Within transition-state theory on rev-vdW-DF2//r2SCAN+rVV10, the reaction N-H* + HfCl4 → N-HfCl3* + HCl at a full inhibitor layer of hexafluoroacetylacetone (enol) (bound by Hhfac + NH2* → C5HO2F6* + NH3; 1.7 per nm²), less one molecule per cell, on amorphous Si₃N₄ surface with 4.3 NH₂ nm⁻² and 4.3 NH nm⁻² (1.16 nm² cell, gas at 10 Pa) (remark: not checked against measurements; an unconfirmed saddle; its edge-sharing tetrahedra may be unusually reactive; one patch of a glass that a learned potential made; the slab has a lower form; with estimated vibrations) is found to have an Arrhenius activation energy of the reaction from the adsorbed state at 250 °C of 1.27 eV, a log10 of the rate constant from the adsorbed state in s⁻¹ at 250 °C of 0.9 and a log10 of the probability of reaction per gas-surface collision at 250 °C of -2.3.
Within transition-state theory on rev-vdW-DF2//r2SCAN+rVV10, the reaction C3H9Si* + H2 → C3H10Si + H* at a full inhibitor layer of (diethylamino)trimethylsilane (bound by SiMe3(NEt2) + H* → SiC3H9* + C4H11N; 2.8 per nm²) on a-SiO₂ (4.1 OH/nm²) (1.45 nm² cell, gas at 10 Pa) (remark: r2SCAN+rVV10 missed its lab check on layers' densities and losses; one patch of a glass that a learned potential made; the slab has a lower form) is found to have an Arrhenius activation energy of the reaction from the adsorbed state at 250 °C of 2.39 eV, a log10 of the rate constant from the adsorbed state in s⁻¹ at 250 °C of -13.9, a log10 of the back-reaction rate constant in s⁻¹ at 250 °C of -2.9 and a log10 of the probability of reaction per gas-surface collision at 250 °C of -25.6.
The reaction [C6H4N3]* + Mo(CO)6 → [C6H4N3]Mo(CO)5* + CO at a full inhibitor layer of benzotriazole (bound by benzotriazole + OH* → C6H4N3* + H2O; 3.6 per nm²), less one molecule per cell, on a-Al₂O₃ (7.2 OH/nm²) (1.11 nm² cell, gas at 10 Pa) was studied in transition-state theory on r2SCAN+rVV10 (remark: not checked against measurements; an unconfirmed saddle; one patch of a glass that a learned potential made; the slab has a lower form; with estimated vibrations), where its Arrhenius activation energy of the reaction from the adsorbed state at 250 °C equals 1.39 eV, its log10 of the pre-exponential factor for the reaction from the adsorbed state in s⁻¹ at 250 °C equals 12.4, its log10 of the rate constant from the adsorbed state in s⁻¹ at 250 °C equals -1.1, its log10 of the back-reaction rate constant in s⁻¹ at 250 °C equals 4.7 and its log10 of the probability of reaction per gas-surface collision at 250 °C equals -11.6.
Within transition-state theory on optB88-vdW//r2SCAN+rVV10, the reaction [C5H14NSi]* + HfCp2Me2 → Me* + [C5H14NSi]Hf(C5H5)2Me* (HfCp2Me2 = bis(cyclopentadienyl)dimethylhafnium) at a full inhibitor layer of (dimethylamino)trimethylsilane (bound by SiMe3(NMe2) → SiC5H14N* + ½ H2; 2.0 per nm²) on bare W(110) (1.48 nm² cell, gas at 10 Pa) (remark: not checked against measurements; from a constrained structure, not a true saddle; with estimated vibrations) is found to have an Arrhenius activation energy of the reaction from the adsorbed state at 250 °C of 1.89 eV, a log10 of the rate constant from the adsorbed state in s⁻¹ at 250 °C of -8.2 and a log10 of the gross forward rate per site in s⁻¹ at 250 °C, not corrected for the reverse reaction of -15.1.
The reaction O-H* + Hf(OtBu)4 → O-Hf(OtBu)3* + tBuOH (Hf(OtBu)4 = tetrakis(tert-butoxo)hafnium) at a full inhibitor layer of butanethiol (bound by BuSH + OH* → C4H9S* + H2O; 3.3 per nm²) on amorphous HfO2 with 6.7 OH per nm² (1.19 nm² cell, gas at 10 Pa) was studied in transition-state theory on r2SCAN+rVV10 (remark: not checked against measurements; a surface atom is drawn up, over an unknown barrier; an unconfirmed saddle; crowded by its periodic images; one patch of a glass that a learned potential made; with estimated vibrations), where its Arrhenius activation energy of the reaction from the adsorbed state at 250 °C equals 1.45 eV, its log10 of the pre-exponential factor for the reaction from the adsorbed state in s⁻¹ at 250 °C equals 9.6 and its log10 of the rate constant from the adsorbed state in s⁻¹ at 250 °C equals -4.4.
The reaction MoO2Cl2 → MoOCl2* + O* at a full inhibitor layer of ethanol (bound by EtOH → C2H5O* + ½ H2; 5.7 per nm²), less one molecule per cell, on bare Ru(0001) slab (1.57 nm² cell, gas at 10 Pa) was studied in transition-state theory on r2SCAN+rVV10 (remark: not checked against measurements; from a constrained structure, not a true saddle; the adsorbed precursor is ionized, so this holds only at about one per cell; the inhibitors move aside, over an unknown barrier; the rate leaves out the wait in a deeper state, so may be far too fast; the top may be a constrained point on the way into the layer; with estimated vibrations), where its Arrhenius activation energy of the reaction from the adsorbed state at 400 °C equals 0.06 eV, its log10 of the pre-exponential factor for the reaction from the adsorbed state in s⁻¹ at 400 °C equals 12.2 and its log10 of the rate constant from the adsorbed state in s⁻¹ at 400 °C equals 11.7.
Within transition-state theory on HSE06-D3(BJ)//r2SCAN+rVV10, the reaction OH* + BuSH → SBu* + H2O (BuSH = butanethiol) on Cu2O(100) with 5.6 bridging OH per nm² (a model of copper's native oxide) (1.43 nm² cell, gas at 10 Pa) (remark: r2SCAN+rVV10 missed its lab check on sticking probabilities) is found to have an Arrhenius activation energy of the reaction from the adsorbed state at 250 °C of 0.61 eV, a log10 of the rate constant from the adsorbed state in s⁻¹ at 250 °C of 6.6, a log10 of the back-reaction rate constant in s⁻¹ at 250 °C of 7.9 and a log10 of the probability of reaction per gas-surface collision at 250 °C of -3.4.